Calculated properties

At the r2SCAN meta-GGA level, AuAl2 (space group Fm-3m) (fluorite-type structure, in shear on (111) along [11-2], other stresses relaxed) (remark: not checked against measurements; approximate; only a few wavevectors were tested) shows a Cauchy stress at the first lattice instability (elastic type) of 9.42 GPa and an engineering shear strain at the onset of instability of 20.5 %.
According to r2SCAN meta-GGA, Pd2Al3 (space group P-3m1) (D513 structure, in tension along [2-1-10], other stresses relaxed) (remark: not checked against measurements; approximate; only a few wavevectors were tested) has a σ$_{true}$ at first loss of stability (by phonon softening) of 18.8 GPa and a tensile engineering strain at first instability of 13.7 %.
According to r2SCAN meta-GGA, cubic RhAl (space group Pm$\bar{3}$m, No. 221) (pure shear stress on the (110) plane in the [001] direction) (remark: not checked against measurements; approximate; only a few wavevectors were tested) has a σ$_{true}$ at first loss of stability (by phonon softening) of 17.1 GPa and an engineering shear strain at the onset of instability of 20.9 %.
According to r2SCAN meta-GGA, cubic Ru (space group Fm$\bar{3}$m, No. 225) (stretched along [211], otherwise unconstrained) (remark: not checked against measurements; approximate; only a few wavevectors were tested) has a σ$_{true}$ at first loss of stability (by phonon softening) of 22.0 GPa and a tensile engineering strain at first instability of 5.0 %.
According to r2SCAN+rVV10, trigonal HfS$_{2}$ (space group P$\bar{3}$m1, No. 164) (1T polytype, pulled in tension in the [2$\bar{1}$$\bar{1}$0] direction, other stresses relaxed) (remark: not checked against measurements; approximate; only a few wavevectors were tested) has a σ$_{true}$ at first loss of stability (by phonon softening) of 14.9 GPa and a tensile engineering strain at first instability of 14.5 %.